Simulation summary

PBE0-D3(BJ)/SMD//B3LYP-D4 gives the Si–Si cleavage step in silicon wet etching by aqueous OH⁻ with N(CH3)4⁺ (cluster model Si(SiH3)2F-SiH3) (1 M pre-complexed etchant, +3 explicit H2O, associative route) (remark: this method missed its lab check) a Gibbs energy of the reactant complex relative to the separated reactants (25 °C) of 19.9 kJ/mol, a Gibbs energy of the intermediate relative to the separated reactants (adduct, 25 °C) of -4.7 kJ/mol, a Gibbs energy of the second transition state relative to the separated reactants (Si-Si breaks and H transfer, 25 °C) of 21.0 kJ/mol and a Gibbs energy of the product complex relative to the separated reactants (25 °C) of -85.6 kJ/mol.
ωB97M-V/SMD//B3LYP-D4 gives NH2O⁻-induced splitting of Si(GeH3)3-GeH3 (SiGe model cluster) at its Si–Ge bond under aqueous conditions (3 extra explicit H2O, [etchant] = 1 M, associative pathway) (remark: this method missed its lab check) a Gibbs energy of the reactant complex relative to the separated reactants (25 °C) of 24.0 kJ/mol, a Gibbs energy of the first transition state relative to the separated reactants (Si-O forms, 25 °C) of 34.6 kJ/mol, a Gibbs energy of the first intermediate relative to the separated reactants (adduct, 25 °C) of 4.9 kJ/mol, a Gibbs energy of the second intermediate relative to the separated reactants (with the bond broken and a new group on the center, 25 °C) of 30.7 kJ/mol, a Gibbs energy of the third transition state relative to the separated reactants (H transfer, 25 °C) of 70.8 kJ/mol and a Gibbs energy of the product complex relative to the separated reactants (25 °C) of -40.3 kJ/mol.
PBE0-D3(BJ)/SMD//B3LYP-D4 predicts that the aqueous oxidation of the Si-Ge bond of SiH3-GeH3 (a cluster model of SiGe) by H2O2 with HCl (3 further explicit waters, etchant at 1 mol/L, its parts already together, one-step oxidation) (remark: this method missed its lab check) has a Gibbs energy of the reactant complex relative to the separated reactants (25 °C) of 27.1 kJ/mol, a Gibbs energy of the transition state relative to the separated reactants (Si-O forms, Ge-O forms, Si-Ge breaks, O-O breaks and 2 H transfers, 25 °C) of 122.0 kJ/mol and a Gibbs energy of the product complex relative to the separated reactants (25 °C) of -394.9 kJ/mol.
ωB97M-V/SMD//B3LYP-D4 predicts that the cleavage of the Ti–O bond of the titanium silicate cluster model Ti(OSiH3)2(OH)-OSiH3 by OH⁻ in water (3 additional explicit water molecules, 1 M etchant, hydrolysis) (remark: this method missed its lab check; includes the metal's uptake of water; the metal may hold too few waters; forms with a further bridge, which can be much lower, were left out) has a Gibbs energy of the reactant complex relative to the separated reactants (25 °C) of -30.9 kJ/mol, a Gibbs energy of the transition state relative to the separated reactants (Ti-O breaks, 25 °C) of -1.0 kJ/mol and a Gibbs energy of the product complex relative to the separated reactants (25 °C) of -15.4 kJ/mol.
PBE0-D3(BJ)/SMD//B3LYP-D4 predicts that the aqueous cleavage of the Si-H bond of Si(OSiH3)(SiH3)2-H (a cluster model of silicon's native oxide) by F⁻ with NH4⁺ (3 further explicit waters, etchant at 1 mol/L, its parts already together, associative path) (remark: this method missed its lab check) has a Gibbs energy of the reactant complex relative to the separated reactants (25 °C) of 20.9 kJ/mol, a Gibbs energy of the intermediate relative to the separated reactants (adduct, 25 °C) of 33.5 kJ/mol, a Gibbs energy of the second transition state relative to the separated reactants (Si-H breaks and H transfer, 25 °C) of 69.3 kJ/mol and a Gibbs energy of the product complex relative to the separated reactants (25 °C) of -32.0 kJ/mol.
LC-ωPBE-D3(BJ)/SMD//B3LYP-D4 gives the combined HF and H3O⁺ cleavage of the Si-O bond of Si(C2H5)(CH3)2-OSiH3, a cluster model of a silylated oxide or low-k film, in water (extra explicit H2O: 3, etchant: 1 mol/L, preassociated, pathway: direct, no adduct) (remark: this method missed its lab check) a Gibbs energy of the reactant complex relative to the separated reactants (25 °C) of 27.9 kJ/mol, a Gibbs energy of the transition state relative to the separated reactants (Si-F forms, Si-O breaks and 3 H transfers, 25 °C) of 84.2 kJ/mol and a Gibbs energy of the product complex relative to the separated reactants (25 °C) of 13.4 kJ/mol.
ωB97M-V/SMD//B3LYP-D4 predicts that the aqueous cleavage of the Si-O bond of Si(OH)-O at a corner of the cage Si4O6, whose other corners bear H (a cluster model of SiO2) by HF (3 further explicit waters, etchant at 1 mol/L, associative path) (remark: this method missed its lab check) has a Gibbs energy of the reactant complex relative to the separated reactants (25 °C) of 23.0 kJ/mol.
r2SCAN-D4/SMD//B3LYP-D4 gives In-O bond breaking by aqueous HF/H3O⁺ etchant in the In(OH)2(H2O)-OSi(OH)3 cluster model of In silicate (with 3 extra waters treated explicitly, 1 mol L⁻¹ preassembled etchant, metal first coordinates the incoming group) (remark: this method missed its lab check; includes the metal's uptake of water; the metal may hold too few waters; forms with a further bridge, which can be much lower, were left out) a Gibbs energy of the reactant complex relative to the separated reactants (25 °C) of -100.6 kJ/mol, a Gibbs energy of the first transition state relative to the separated reactants (In-F forms, 25 °C) of -78.9 kJ/mol, a Gibbs energy of the first intermediate relative to the separated reactants (with the bond whole and a new group other than water on the metal, 25 °C) of -107.9 kJ/mol, a Gibbs energy of the second transition state relative to the separated reactants (2 H transfers, 25 °C) of -93.1 kJ/mol, a Gibbs energy of the second intermediate relative to the separated reactants (with the bond whole and a new group other than water on the metal, 25 °C) of -89.6 kJ/mol and a Gibbs energy of the third transition state relative to the separated reactants (In-O breaks, 25 °C) of -66.5 kJ/mol.